Within r2SCAN, the V_Nb⁰ defect in ordered Ta0.5Nb0.5W3 (Cmmm) (32-atom cell) is found to have an average outward displacement of the defect's nearest neighbors of -0.048 Å and a largest atomic shift in the host crystal of 0.054 Å.